First-principles data

compound & symmetry & case & method & remark & result \\
\hline
bare Cu(111) & - & surface Cu atom (bonded to H and 9 Cu; level with the adsorbate-free surface's top heavy atom; one of 3 alike) beside reacted GeH4 (split into GeH3 (on Cu) and H (on Cu)), coverage 1.14 per nm² & r²SCAN on r²SCAN+rVV10 geometries & other products may be lower & Bader charge of Cu (ground state) 0.08 e; Bader charge of Cu (with the core hole, counting its charge) 0.57 e \\
Cu adatom on free-standing 1L 1H-TaS$_2$ with one V_Ta point defect & - & where it lands & rev-vdW-DF2 & - & Bader charge of Cu 0.44 e; Hirshfeld moment of Cu 0.00 μB; net spin moment 0 μB; shortest Cu-S distance 2.17 Å; shortest Cu-Ta distance 3.15 Å \\
Cu_i in amorphous Hf$_2$Si$_2$O$_5$N$_2$ & - & charge 0, mean over cells & DFT (r2SCAN) & a learned potential made the glass; charge or spin leaves the guest in some cells & Bader charge of Cu (at the start of migration) 0.45 e; net spin moment (at the start of migration) 1 μB; distance from Cu to its nearest atom (at the start of migration) 1.92 Å; strain energy of the glass (at the start of migration) 1.18 eV \\
Cu on W's site in amorphous W39Si23N38 & - & mean over sites & DFT (r2SCAN) & a learned potential made the glass & Bader charge of Cu 0.15 e; Bader volume of Cu 12.7 Å³; magnetic moment of Cu 0.0 μB; distance from Cu to its nearest atom 2.05 Å \\
cubic gallium arsenide & #216 & Cu interstitial at a (110) APB, after sliding sideways from the ideal structure, charge +1 & r²SCAN (VASP) & - & Bader charge of Cu (on the lowest site in the fault) 0.2 e; shortest Cu-As distance (on the lowest site in the fault) 2.406 Å; Bader charge of Cu (far from the fault) 0.3 e; shortest Cu-As distance (far from the fault) 2.492 Å \\